Cr16CoNi (space group C2/m, monoclinic) / PET-OMat-S (machine-learned potential) / bulk modulus K: 206 GPa
HfZrTaWSi2 (space group Pmn2_1, orthorhombic) / PBEsol / electronic DOS in a window of about ±0.4 eV centered on the Fermi energy: 0.290 states/eV per atom / Hf2TaWSi2–Zr2TaWSi2 mixing energy (Pmn21 endmembers as reference): -0.134 meV per atom
MgV2HfO6 (space group R3, rhombohedral) / HSE06 (remark: doubtful) / calculated largest eigenvalue gap in the neighborhood of the Fermi level: 2.329 eV
Ta2InSe2S2(100) surface (space group Imm2, orthorhombic), 6.8 Å thin film / r2SCAN / mean nearest-neighbour distance: 2.501 Å / slab thickness d between the centres of the outermost atoms: 5.503 Å / minimum interatomic distance: 2.327 Å